Calculated properties

Task: estimate the HSE06 ΔSCF on r²SCAN geometries result for a scandium–sulfur defect pair (Sc_Hf–S_O) in baddeleyite-type HfO2 (charge -1, on the O site with 3 Hf at 2.04 to 2.14 Å, atom: S with 1 Sc at 2.35 Å, 4 Hf at 2.37 to 3.15 Å and 8 O at 2.72 to 3.03 Å, part of the defect) (remark: such values missed their lab check, which had only other elements).
Answer: S 2p core-level binding energy shift relative to substitutional S on the O site in charge state 0 -0.44 eV

Task: estimate the PBEsol ΔSCF on r²SCAN geometries result for a sulfur–magnesium defect pair (S_P–Mg_Ga) in GaP (charge 0, atom: S with 3 Ga at 2.41 Å and 1 Mg at 2.47 Å, part of the defect) (remark: such values missed their lab check, which had only other elements; one k-point can split like atoms by about 0.3 eV).
Answer: S 2p core-level binding energy shift relative to substitutional S on the P site in charge state +1 -0.45 eV

Q: What does HSE06 ΔSCF on r²SCAN geometries give for a sulfur–sulfur defect pair (S_O–S_O) in β-Ga2O3 (charge +2, on the O site with 3 Ga at 1.84 to 1.94 Å, atom: S with 1 S at 2.06 Å and 3 Ga at 2.27 to 2.60 Å, part of the defect) (remark: such values missed their lab check, which had only other elements)?
A: The S 2p core-level binding energy shift relative to substitutional S on the O site in charge state 0 is 2.56 eV.

Q: What does HSE06 ΔSCF on r²SCAN geometries give for a sulfur–carbon defect pair (S_As–C_As) in GaAs (charge 0, atom: S with 4 Ga at 2.45 to 2.69 Å, part of the defect) (remark: such values missed their lab check, which had only other elements; one k-point can split like atoms by about 0.3 eV)?
A: The S 2p core-level binding energy shift relative to substitutional S on the As site in charge state +1 is -0.39 eV.

Q: What does PBEsol ΔSCF on r²SCAN geometries give for substitutional germanium on the zinc site in zinc-blende ZnS (charge 0, atom: S with 3 Zn at 2.31 to 2.32 Å and 1 Ge at 2.57 Å, 2.6 Å from the defect) (remark: such values missed their lab check, which had only other elements)?
A: The ΔBE(S 2p) vs. defect-free bulk is -0.37 eV.

Q: What does HSE06 ΔSCF on r²SCAN geometries give for a sulfur–magnesium defect pair (S_P–Mg_In) in InP (charge 0, atom: S with 1 Mg at 2.53 Å and 3 In at 2.62 Å, part of the defect) (remark: such values missed their lab check, which had only other elements; one k-point can split like atoms by about 0.3 eV)?
A: The S 2p core-level binding energy shift relative to substitutional S on the P site in charge state +1 is -0.34 eV.

Q: What does PBEsol ΔSCF on r²SCAN geometries give for a selenium–selenium defect pair (Se_S–Se_S) in molybdenite (MoS2) [P63/mmc, hexagonal] (2H polytype, at the measured lattice, charge 0, atom: S with 3 Mo at 2.40 Å, 5.5 Å from the defect) (remark: such values missed their lab check, which had only other elements)?
A: The ΔBE(S 2p) vs. defect-free bulk is -0.03 eV.

Q: What does PBEsol ΔSCF on r²SCAN geometries give for a hydrogen–molybdenum defect pair (H_i–Mo_W) in 2H-WS2 [P63/mmc, hexagonal] (2H polytype, at the measured lattice, charge -1, atom: S with 1 H at 1.45 Å, 2 W at 2.42 to 2.43 Å and 1 Mo at 2.73 Å, 1.4 Å from the defect) (remark: such values missed their lab check, which had only other elements)?
A: The ΔBE(S 2p) vs. defect-free bulk is -0.18 eV.

Task: estimate the HSE06 ΔSCF on r²SCAN geometries result for a carbon–sulfur defect pair (C_i–S_C) in C [Fd-3m, cubic] (charge +2, atom: S with 5 C at 1.67 to 1.76 Å, part of the defect) (remark: such values missed their lab check, which had only other elements; one k-point can split like atoms by about 0.3 eV).
Answer: S 2p core-level binding energy shift relative to substitutional S on the C site in charge state +2 -0.98 eV